{"formula": "monoclinic HfO2", "sg": "P21/c", "case": "interstitial Ti, charge +4, atom: Hf with 7 O at 1.96 to 2.38 Å and 1 Ti at 2.62 Å, 2.6 Å from the defect", "xc": "HSE06 ΔSCF on r²SCAN geometries", "remark": "such values missed their lab check, which had only other elements; the frozen core may make Hf's shifts 10 to 20% too large", "core-level Hf 4f binding-energy shift (relative to the perfect crystal) [eV]": 1.00}
{"formula": "HfO2/Ga-terminated GaAs(001)", "case": "Hf atom (bonded to 7 O at 2.02 to 2.47 Å; 6.1 Å into the amorphous HfO2 from the interface) in a stack", "xc": "HSE06 ΔSCF", "remark": "atoms' shifts narrowly missed their lab check; one small model of the interface; the frozen core made Hf's shifts 21% too large in test molecules", "core-level Hf 4f binding-energy shift (relative to the mean line inside the amorphous HfO2) [eV]": 0.28}